Q: What does one-shot HSE06 on r²SCAN+rVV10 orbitals and geometries give for a slab model of the orthorhombic Pca21 ZrO2 (100) surface (free-standing, 6 cation layers) (polar axis c, 1×2 cell, bare, doped with 1 Ti for Zr per 51 Å² cell, dopants in the outermost cation layer) (remark: not checked against measurements)?
A: The dissolution energy of rutile TiO2 with displaced host cations forming monoclinic ZrO2 is -0.654 eV per Ti.

Task: estimate the PBEsol on r²SCAN+rVV10 geometries result for a slab model of the orthorhombic Pca21 HfO2 (001) surface (free-standing, 6 cation layers) (polar axis c, 1×2 cell, with 2 × (OH⁻ added on the positive face and H⁺ added on the negative face), doped with 1 Ti for Hf per 52 Å² cell, dopants in the middle layers) (remark: not checked against measurements).
Answer: dissolution energy of rutile TiO2 with displaced host cations forming monoclinic HfO2 0.197 eV per Ti